Simulation summary

Crystal & Symmetry & Method & Remark & Elastic constant C12 [GPa] & Elastic constant C13 [GPa] & Elastic constant C33 [GPa] & Elastic constant C44 [GPa] & Largest spin moment on one atom [μB] & Poisson's ratio (Hill average) \\
\hline
TiZrCrRu & P4mm & GGA-PBEsol & - & 103.3 & 104.8 & 289.8 & 61.98 & 1.355 & 0.308 \\
SrNiMn$_2$ & R3m & GGA-PBEsol & not the ground state & 44.53 & 21.58 & 95.45 & 16.49 & 2.912 & 0.289 \\
CoFePt$_2$ & I$\bar{4}$m2 & GGA-PBEsol & not the ground state & 208.1 & 226.2 & 326.4 & 126.2 & 2.917 & 0.344 \\
WFe2Ni & P4/mmm & GGA-PBEsol & - & 226.6 & 195.7 & 236.6 & 202.6 & 0.987 & 0.278 \\